DFT results

When Y₄Te₃S₄ [C2/m, monoclinic] (sheared by +3.6% between the [100] and [010] axes) is calculated with HISS, the calculated band gap is 2.4 eV.

When Mg₂H₂O₃ [P3̄m1, trigonal] (-1% axial strain in the [112̄0] direction) is calculated with HSE06+D3, the calculated band gap is 5.8 eV.

When Pt₈SnGe [C2/m, monoclinic] is calculated with HSE03, the calculated band gap is 0.0 eV.

We ran HSE06 on copper indium sulfide [Pmn2₁, orthorhombic] and found that its calculated band gap is 0.2 eV. In the lab, CuInS2 (I-42d) shows a band gap of 1.53 eV (bulk).

When TeSeO₆ [R3̄, rhombohedral] is calculated with evGW0@r2SCAN, the calculated band gap is 3.0 eV.

We ran LDA on Pb₃PtS₇Te [R3m, rhombohedral] (with the lattice vectors of Sn₃PtS₇Te) and found that its calculated band gap is 0.0 eV.

When TaNb₅AsSb₅ [Imm2, orthorhombic] is calculated with PBEsol, the calculated band gap is 0.0 eV.

We ran M06-2X on Al₄P₂AsSb [Amm2, orthorhombic] and found that its calculated band gap is 3.3 eV.

We ran DD-RSH-CAM on Sr3CaS4 [Pm-3m] and found that its calculated band gap is 4.2 eV.

We ran PBEsol on Mn3Co4Ge [I4/mmm] (+0.8% biaxial strain in the (100) plane) and found that its calculated band gap is 0.0 eV.

When RbTlO₂ [R3̄m, rhombohedral] is calculated with r²SCAN, the calculated band gap is 1.3 eV.

We ran DD-RSH-CAM on Al₄AsSb₃ [Amm2, orthorhombic] and found that its calculated band gap is 1.0 eV.